First-principles data

Formula  Space group  System  Theory  Remark  Result
YTiSi  P4/nmm  -  r²SCAN  -  density of states within about 0.2 eV of the Fermi level 0.484 states/eV per atom; spin polarisation near the Fermi level -24.42 %; largest spin moment on one atom 0.727 μB
TiSSe  P3m1  2D sheet, 2 layers  LDA  -  density of states within about 0.2 eV of the Fermi level 0.257 states/eV per atom
TiNbGe4(110) surface  F222  4.3 Å film  r²SCAN  -  density of states within about 0.2 eV of the Fermi level 0.553 states/eV per atom
ZrVNi4  C2/m  -  GGA-PBEsol  -  density of states within about 0.2 eV of the Fermi level 0.610 states/eV per atom
W2Mo5(001) surface  C2/m  5.2 Å film  GGA-PBE  -  density of states within about 0.2 eV of the Fermi level 1.144 states/eV per atom
NbVC(010) surface  P2_1/m  6.0 Å film  GGA-PBEsol  -  density of states within about 0.2 eV of the Fermi level 0.969 states/eV per atom
δ-TiN  -  -  GGA-PBE  -  density of states within about 0.2 eV of the Fermi level 0.408 states/eV per atom; mean Fermi velocity 7.225 10⁵ m/s
EuGe2-type CaSi2(11-20) surface  -  7.7 Å film  GGA-PBE  -  density of states within about 0.2 eV of the Fermi level 0.358 states/eV per atom
Cu2Al3(10-11) surface  R-3m  4.9 Å film  r2SCAN+D3(BJ)  doubtful  density of states within about 0.2 eV of the Fermi level 0.266 states/eV per atom
Au3CuIn2  -  (110) slab, about 8 Å thick, with Sn for the outermost In  GGA-PBEsol  -  density of states within about 0.2 eV of the Fermi level 0.423 states/eV per atom
CoAl2(11-20) surface  P-3m1  6.9 Å film  r²SCAN  -  density of states within about 0.2 eV of the Fermi level 0.586 states/eV per atom; spin polarisation near the Fermi level -25.06 %; largest spin moment on one atom 1.523 μB
GeIn2Te4  R3m  2D sheet, 2 layers  r2SCAN+rVV10  -  density of states within about 0.2 eV of the Fermi level 0.220 states/eV per atom
Co2CSe(100) surface  Pmn2_1  5.6 Å film  AM05  -  density of states within about 0.2 eV of the Fermi level 1.026 states/eV per atom
HfTiSi4(010) surface  Amm2  3.6 Å film  vdW-DF-C09  -  density of states within about 0.2 eV of the Fermi level 1.114 states/eV per atom
NbBiCl  P3m1  2D sheet, 3 layers  LDA  doubtful: the differences between the cells may be largely numerical noise or rounding  density of states within about 0.2 eV of the Fermi level 0.570 states/eV per atom
Ti  -  (10-10) film, about 14 Å thick, with Mo for the outermost Ti  GGA-PBE  -  density of states within about 0.2 eV of the Fermi level 1.312 states/eV per atom
WMoSi4  Cmmm  (010) surface, 7.9 Å film  LDA  -  density of states within about 0.2 eV of the Fermi level 0.508 states/eV per atom
SiGe  C2/c  -  r2SCAN+rVV10  -  density of states within about 0.2 eV of the Fermi level 0.088 states/eV per atom
ZrSi2-type HfSi2(001) surface  -  5.5 Å film  r²SCAN  doubtful  density of states within about 0.2 eV of the Fermi level 0.413 states/eV per atom
CoNiGeSi  Pmc21  (010) surface, 5.8 Å film  LDA  -  density of states within about 0.2 eV of the Fermi level 0.492 states/eV per atom
TaMoS4  Pm  sheet, 2 layers  optB88-vdW  doubtful: the average over energy may be far from the value at the Fermi level itself, and can even change the other way  density of states within about 0.2 eV of the Fermi level 0.431 states/eV per atom
Pt2SeTe3  Cm  (010) surface, 4.0 Å film  r²SCAN  -  density of states within about 0.2 eV of the Fermi level 0.632 states/eV per atom
LaGeSn(100) surface  I-4m2  6.5 Å film  LDA  -  density of states within about 0.2 eV of the Fermi level 0.594 states/eV per atom
CoFe(100) surface  Cmmm  7.0 Å film  GGA-PBEsol  -  density of states within about 0.2 eV of the Fermi level 1.101 states/eV per atom; spin polarisation near the Fermi level -70.70 %; largest spin moment on one atom 2.904 μB
Ge(0001) surface  P6_3/mmc  7.4 Å film  revPBE  -  density of states within about 0.2 eV of the Fermi level 0.478 states/eV per atom
rock-salt HfC(110) surface  -  4.9 Å film  GGA-PBEsol  -  density of states within about 0.2 eV of the Fermi level 0.493 states/eV per atom
BaNi2AsP(100) surface  I4mm  5.9 Å film  GGA-PBEsol  -  density of states within about 0.2 eV of the Fermi level 0.642 states/eV per atom
TiSi(010) surface  Cmmm  6.2 Å film  r²SCAN  -  density of states within about 0.2 eV of the Fermi level 0.700 states/eV per atom
AuIn2Sn2(001) surface  C2/m  6.4 Å film  GGA-PBE  doubtful  density of states within about 0.2 eV of the Fermi level 0.442 states/eV per atom
Au  -  (001) slab, about 12 Å thick, with Ta for the outermost Au  LDA (VWN)  -  density of states within about 0.2 eV of the Fermi level 1.237 states/eV per atom
hexagonal close-packed Rh(0001) surface  -  8.8 Å film  GGA-PBE  doubtful: the k-mesh, or the interpolation on it, may be too coarse  density of states within about 0.2 eV of the Fermi level 2.116 states/eV per atom
TiAl4(11-20) surface  R-3m  4.4 Å film  GGA-PBE  -  density of states within about 0.2 eV of the Fermi level 0.724 states/eV per atom